First-principles data

Calculations on YScN2 (P4/mmm) with PET-OMAD-S (machine-learned potential) yield a cell volume per atom of 12.8 Å3/atom.